Calculated properties

Task: estimate the revPBE result for GaVGe2 (space group R3m).
Answer: volume 17.6 Å³/atom